{"compound": "the gas-phase ligand exchange SiBr4 + SiH2Cl2 → SiHBr3 + SiHBrCl2", "method": "ωB97M-V//ωB97X-D3(BJ)", "remark": "not checked against measurements", "enthalpy of activation at 298 K (singlet pathway, from separated reactants) [kJ mol⁻¹]": 180.2}
{"compound": "protolytic elimination of HCl from WO(CH3O)3Cl + CH3OH to form WO(CH3O)4 in the gas phase", "method": "r2SCAN-D4//ωB97X-D3(BJ)", "remark": "the same calculation in ωB97M-V missed its lab check on activation energies; the saddle lies below the separated products", "enthalpy of activation at 298 K (singlet pathway, from separated reactants) [kJ mol⁻¹]": -14.0}
{"compound": "the gas-phase abstraction Mo(PhEt)2 + CH3 → Mo(cyclo[C(CHCH3)CHCHCHCHCH])(PhEt) + CH4", "system": "PhEt: ethylbenzene", "method": "r2SCAN-D4//ωB97X-D3(BJ)", "remark": "the same calculation in ωB97M-V missed its lab check on activation energies", "H(TS) − H(separated reactants) at 298 K on the doublet (S = 1/2) surface [kJ mol⁻¹]": 26.1}
{"compound": "the gas-phase abstraction Ru(CH3)Cp(CO)2 + NH2 → Ru(CH2)Cp(CO)2 + NH3", "method": "r2SCAN-D4//ωB97X-D3(BJ)", "remark": "the same calculation in ωB97M-V missed its lab check on activation energies", "H(TS) − H(separated reactants) at 298 K on the doublet (S = 1/2) surface [kJ mol⁻¹]": -4.3}
{"compound": "gas-phase abstraction pathway from Si(OCH3)4 + NH2 to Si(OCH2)(OCH3)3 + NH3", "method": "ωB97M-V//ωB97X-D3(BJ)", "remark": "this method missed its lab check on activation energies", "H(TS) − H(separated reactants) at 298 K on the doublet (S = 1/2) surface [kJ mol⁻¹]": 23.0}
{"compound": "gas-phase oxidative addition Ru(CH3)Cp(CO) + H2O → RuH(CH3)Cp(OH)(CO)", "method": "CCSD(T)//ωB97X-D3(BJ)", "remark": "the same calculation in ωB97M-V missed its lab check on activation energies; its basis overbinds saddles with such heavy atoms, so the barrier is probably too low", "enthalpy of activation at 298 K (singlet pathway, from separated reactants) [kJ mol⁻¹]": 32.5}
{"compound": "gas-phase protonolysis Mo(N(CH3)2)4 + N2H4 → Mo(N(CH3)2)3(NH2NH) + HN(CH3)2", "method": "PW6B95-D3(BJ)//ωB97X-D3(BJ)", "remark": "the same calculation in ωB97M-V missed its lab check on activation energies", "enthalpy of activation at 298 K (singlet pathway, from separated reactants) [kJ mol⁻¹]": 44.3}
{"compound": "the gas-phase oxidative addition Ir(hfac)(CO)2 + HCl → IrH(hfac)Cl(CO)2", "system": "hfac: hexafluoroacetylacetonate", "method": "ωB97M-V//ωB97X-D3(BJ)", "remark": "this method missed its lab check on activation energies", "enthalpy of activation at 298 K (singlet pathway, from separated reactants) [kJ mol⁻¹]": 79.3}
{"compound": "the gas-phase protolysis Pt(MeCp)(CH3)3 + PH3 → Pt(MeCp)(CH3)2(PH2) + CH4", "method": "PBE0-D3(BJ)//ωB97X-D3(BJ)", "remark": "the same calculation in ωB97M-V missed its lab check on activation energies", "enthalpy of activation at 298 K (singlet pathway, from separated reactants) [kJ mol⁻¹]": 137.7}
{"compound": "metathesis reaction GeH3CH2CH3 + Zn(C2H5)2 → GeH2(CH2CH3)2 + ZnH(C2H5) in the gas phase", "method": "PBE0-D3(BJ)//ωB97X-D3(BJ)", "remark": "not checked against measurements", "enthalpy of activation at 298 K (singlet pathway, from separated reactants) [kJ mol⁻¹]": 125.5}
{"compound": "gas-phase protolysis Mo(CH2CHCH2)Cp(CO)2 + HBr → MoCpBr(CO)2 + CH3CHCH2", "method": "ωB97M-V//ωB97X-D3(BJ)", "remark": "this method missed its lab check on activation energies", "enthalpy of activation at 298 K (singlet pathway, from separated reactants) [kJ mol⁻¹]": 57.7}
{"compound": "vapour-phase abstraction Al(CH3CH(CH3)O)(CH3)2 + CF3 → Al(CH3C(CH3)O)(CH3)2 + CHF3", "method": "r2SCAN-D4//ωB97X-D3(BJ)", "remark": "the same calculation in ωB97M-V missed its lab check on activation energies", "H(TS) − H(separated reactants) at 298 K on the doublet (S = 1/2) surface [kJ mol⁻¹]": -14.5}
{"compound": "the gas-phase protolysis WHBr4 + H2 → WH2Br3 + HBr", "method": "PBE0-D3(BJ)//ωB97X-D3(BJ) (ωB97X-V for some structures)", "remark": "the same calculation in ωB97M-V missed its lab check on activation energies; strong spin-orbit coupling is left out", "H(TS) − H(separated reactants) at 298 K on the doublet (S = 1/2) surface [kJ mol⁻¹]": 73.9}
{"compound": "the gas-phase addition MoO2Br2 + SiCl(CH3)3 → MoO(Si(CH3)3(O))Br2Cl", "method": "r2SCAN-D4//ωB97X-D3(BJ)", "remark": "not checked against measurements", "enthalpy of activation at 298 K (singlet pathway, from separated reactants) [kJ mol⁻¹]": 81.3}
{"compound": "metathesis reaction WO2Cl2 + SiH(CH3)3 → WH(O)2Cl + SiCl(CH3)3 in the gas phase", "method": "r2SCAN-D4//ωB97X-D3(BJ)", "remark": "not checked against measurements", "enthalpy of activation at 298 K (singlet pathway, from separated reactants) [kJ mol⁻¹]": 72.0}
{"compound": "gas-phase ligand exchange Cu(dmap)2 + BCl3 → Cu(dmap)Cl + BCl2OCH(CH2N(CH3)2)(CH3)", "system": "dmap: 1-dimethylamino-2-propoxide", "method": "PW6B95-D3(BJ)//ωB97X-D3(BJ)", "remark": "not checked against measurements; the saddle lies below the separated products", "H(TS) − H(separated reactants) at 298 K on the doublet (S = 1/2) surface [kJ mol⁻¹]": -142.6}